Calculated properties

Calculations on one Ne atom on free-standing graphene with a 21.8° tilt boundary of pentagons and heptagons (at the transition state for passing through) with r2SCAN+rVV10 yield a distortion energy of the sheet of 3.67 eV and a magnetic moment from the integrated net spin density of 0.00 μ_B.